Q: What does r2SCAN give for an extra Na atom in amorphous Ti37Al27C36 (relaxed from the largest voids, mean over sites) (remark: a learned potential made the glass)?
A: The magnetic moment of Na (at rest) is 0.0 μB and the distance from Na to its nearest atom (at rest) is 2.37 Å.